First-principles data

* hexagonal ScHf₅ (P6̄2m): DFT (r2SCAN) bare Drude plasma energy 3.40 eV, lowest of the three principal unscreened plasma energies 3.11 eV, lowest plasmon energy ħω_pl 16.37 eV, opaque-surface solar absorptance α_sol 43 %, visible transmittance T_vis at a film thickness of 10 nm 18 %, energy width ΔE of the hyperbolic window 0.00 eV
* trigonal BaSrMg₂Sn₂ (P3̄m1): DFT (r2SCAN) bare Drude plasma energy 1.52 eV, lowest of the three principal unscreened plasma energies 1.43 eV, lowest plasmon energy ħω_pl 10.72 eV, interband transition threshold 0.52 eV, opaque-surface solar absorptance α_sol 51 %, visible transmittance T_vis at a film thickness of 10 nm 23 %
* InTaSe2 (P-6m2): DFT (r2SCAN) bare Drude plasma energy 2.48 eV, lowest of the three principal unscreened plasma energies 2.33 eV, lowest plasmon energy ħω_pl 18.86 eV, opaque-surface solar absorptance α_sol 57 %, visible transmittance T_vis at a film thickness of 10 nm 45 %, energy width ΔE of the hyperbolic window 0.00 eV
* tetragonal La₂Ir₄GaAs₃ (P4̄m2): DFT (r2SCAN) bare Drude plasma energy 3.38 eV, lowest of the three principal unscreened plasma energies 2.51 eV, lowest plasmon energy ħω_pl 16.22 eV, opaque-surface solar absorptance α_sol 50 %, visible transmittance T_vis at a film thickness of 10 nm 31 %, energy width ΔE of the hyperbolic window 0.00 eV
* orthorhombic SrAg₄Ga₂ (Cmmm): DFT (r2SCAN) bare Drude plasma energy 5.79 eV, lowest of the three principal unscreened plasma energies 5.60 eV, lowest plasmon energy ħω_pl 8.00 eV, negative of the ratio of the real to the imaginary part of the permittivity at 633 nm 0.88, opaque-surface solar absorptance α_sol 31 %, visible transmittance T_vis at a film thickness of 10 nm 34 %
* CaPd6Bi2 (P-3m1): DFT (r2SCAN) bare Drude plasma energy 4.97 eV, lowest of the three principal unscreened plasma energies 4.33 eV, lowest plasmon energy ħω_pl 11.04 eV, negative of the ratio of the real to the imaginary part of the permittivity at 633 nm 0.40, opaque-surface solar absorptance α_sol 39 %, visible transmittance T_vis at a film thickness of 10 nm 32 %
* orthorhombic RhPd₂PtSn₂ (Pmc2₁): DFT (r2SCAN) bare Drude plasma energy 3.01 eV, lowest of the three principal unscreened plasma energies 2.47 eV, lowest plasmon energy ħω_pl 16.72 eV, negative of the ratio of the real to the imaginary part of the permittivity at 633 nm 0.23, opaque-surface solar absorptance α_sol 40 %, visible transmittance T_vis at a film thickness of 10 nm 27 %
* hexagonal BaSr₂In₆ (P6/mmm): DFT (r2SCAN) bare Drude plasma energy 3.07 eV, lowest of the three principal unscreened plasma energies 2.97 eV, lowest plasmon energy ħω_pl 10.23 eV, negative of the ratio of the real to the imaginary part of the permittivity at 633 nm 0.39, opaque-surface solar absorptance α_sol 52 %, visible transmittance T_vis at a film thickness of 10 nm 38 %
* tetragonal Ti₅FeIr₄ (P4/mmm): DFT (r2SCAN) bare Drude plasma energy 4.22 eV, lowest of the three principal unscreened plasma energies 4.14 eV, lowest plasmon energy ħω_pl 13.58 eV, opaque-surface solar absorptance α_sol 43 %, visible transmittance T_vis at a film thickness of 10 nm 16 %, energy width ΔE of the hyperbolic window 0.00 eV
* orthorhombic MgAg₂Zn₁₀ (Fmmm): DFT (r2SCAN) bare Drude plasma energy 6.31 eV, lowest of the three principal unscreened plasma energies 5.62 eV, lowest plasmon energy ħω_pl 10.72 eV, negative of the ratio of the real to the imaginary part of the permittivity at 633 nm 1.1, opaque-surface solar absorptance α_sol 20 %, visible transmittance T_vis at a film thickness of 10 nm 15 %
* Ba2PdSn6 (P-3m1): DFT (r2SCAN) bare Drude plasma energy 3.80 eV, lowest of the three principal unscreened plasma energies 3.23 eV, lowest plasmon energy ħω_pl 11.46 eV, negative of the ratio of the real to the imaginary part of the permittivity at 633 nm 0.16, opaque-surface solar absorptance α_sol 39 %, visible transmittance T_vis at a film thickness of 10 nm 23 %
* tetragonal Pd₁₂SnBi₃ (P4/mmm): DFT (r2SCAN) bare Drude plasma energy 3.65 eV, lowest of the three principal unscreened plasma energies 3.23 eV, lowest plasmon energy ħω_pl 20.39 eV, negative of the ratio of the real to the imaginary part of the permittivity at 633 nm 0.23, opaque-surface solar absorptance α_sol 38 %, visible transmittance T_vis at a film thickness of 10 nm 15 %
* tetragonal FeAlSi (I4mm): DFT (r2SCAN) bare Drude plasma energy 3.10 eV, lowest of the three principal unscreened plasma energies 1.46 eV, lowest plasmon energy ħω_pl 20.84 eV, opaque-surface solar absorptance α_sol 55 %, visible transmittance T_vis at a film thickness of 10 nm 26 %, energy width ΔE of the hyperbolic window 0.10 eV
* tetragonal Pd₄Pt₄Al (I4/mmm): DFT (r2SCAN) bare Drude plasma energy 5.97 eV, lowest of the three principal unscreened plasma energies 5.68 eV, lowest plasmon energy ħω_pl 22.59 eV, negative of the ratio of the real to the imaginary part of the permittivity at 633 nm 0.93, opaque-surface solar absorptance α_sol 25 %, visible transmittance T_vis at a film thickness of 10 nm 23 %
* Ba3Pd2Al9 (Immm): DFT (r2SCAN) bare Drude plasma energy 3.32 eV, lowest of the three principal unscreened plasma energies 3.02 eV, lowest plasmon energy ħω_pl 11.63 eV, opaque-surface solar absorptance α_sol 44 %, visible transmittance T_vis at a film thickness of 10 nm 22 %, energy width ΔE of the hyperbolic window 0.00 eV
* orthorhombic La₃Ga₂Al₉ (Immm): DFT (r2SCAN) bare Drude plasma energy 3.99 eV, lowest of the three principal unscreened plasma energies 3.75 eV, lowest plasmon energy ħω_pl 13.62 eV, negative of the ratio of the real to the imaginary part of the permittivity at 633 nm 0.24, opaque-surface solar absorptance α_sol 33 %, visible transmittance T_vis at a film thickness of 10 nm 16 %
* orthorhombic PdPtAuIn (Pmmm): DFT (r2SCAN) bare Drude plasma energy 3.85 eV, lowest of the three principal unscreened plasma energies 3.28 eV, negative of the ratio of the real to the imaginary part of the permittivity at 633 nm 0.36, opaque-surface solar absorptance α_sol 37 %, visible transmittance T_vis at a film thickness of 10 nm 21 %, average interband ε₂ between 800 and 2500 nm 44
* hexagonal Ni₇Ge (P6̄m2): DFT (r2SCAN) bare Drude plasma energy 4.08 eV, lowest of the three principal unscreened plasma energies 3.72 eV, lowest plasmon energy ħω_pl 14.94 eV, negative of the ratio of the real to the imaginary part of the permittivity at 633 nm 0.43, opaque-surface solar absorptance α_sol 32 %, visible transmittance T_vis at a film thickness of 10 nm 21 %
* MgCoRhSi (F-43m): DFT (r2SCAN) bare Drude plasma energy 4.33 eV, lowest plasmon energy ħω_pl 18.94 eV, negative of the ratio of the real to the imaginary part of the permittivity at 633 nm 0.03, opaque-surface solar absorptance α_sol 46 %, visible transmittance T_vis at a film thickness of 10 nm 27 %, average interband ε₂ between 800 and 2500 nm 21
* monoclinic Ag₄Au₂Sn (C2/m): DFT (r2SCAN) bare Drude plasma energy 6.06 eV, lowest of the three principal unscreened plasma energies 5.08 eV, negative of the ratio of the real to the imaginary part of the permittivity at 633 nm 0.86, opaque-surface solar absorptance α_sol 28 %, visible transmittance T_vis at a film thickness of 10 nm 25 %, energy width ΔE of the hyperbolic window 0.00 eV
* orthorhombic Y₆Pt₅Ag (Immm): DFT (r2SCAN) bare Drude plasma energy 5.37 eV, lowest of the three principal unscreened plasma energies 4.93 eV, lowest plasmon energy ħω_pl 10.84 eV, negative of the ratio of the real to the imaginary part of the permittivity at 633 nm 0.48, opaque-surface solar absorptance α_sol 39 %, visible transmittance T_vis at a film thickness of 10 nm 48 %
* hexagonal YMg₅ (P6/mmm): DFT (r2SCAN) bare Drude plasma energy 4.56 eV, lowest of the three principal unscreened plasma energies 4.25 eV, lowest plasmon energy ħω_pl 10.64 eV, negative of the ratio of the real to the imaginary part of the permittivity at 633 nm 0.47, opaque-surface solar absorptance α_sol 31 %, visible transmittance T_vis at a film thickness of 10 nm 20 %
* orthorhombic YPd₂Ga₃ (Cmcm): DFT (r2SCAN) bare Drude plasma energy 4.11 eV, lowest of the three principal unscreened plasma energies 3.57 eV, lowest plasmon energy ħω_pl 13.99 eV, negative of the ratio of the real to the imaginary part of the permittivity at 633 nm 0.21, opaque-surface solar absorptance α_sol 41 %, visible transmittance T_vis at a film thickness of 10 nm 29 %
* trigonal NbWMo (P3m1): DFT (r2SCAN) bare Drude plasma energy 7.61 eV, lowest of the three principal unscreened plasma energies 7.55 eV, lowest plasmon energy ħω_pl 10.78 eV, negative of the ratio of the real to the imaginary part of the permittivity at 633 nm 0.12, opaque-surface solar absorptance α_sol 34 %, visible transmittance T_vis at a film thickness of 10 nm 17 %